Task: estimate the r2SCAN+D3(BJ) result for Zr2PtS4Se2 (C2/m, monoclinic).
Answer: Zr-site bond length averaged over the 6 nearest neighbours 2.580 Å

Q: What does HSE06 give for the hafnium zirconium platinum sulfide Hf2ZrPtS8 (C2/m, monoclinic)?
A: The Zr-site bond length averaged over the 6 nearest neighbours is 2.565 Å.

Task: estimate the HSE06 result for the potassium lithium zirconium selenide K2Li2ZrSe4 (C2/m, monoclinic).
Answer: Zr-site bond length averaged over the 6 nearest neighbours 2.732 Å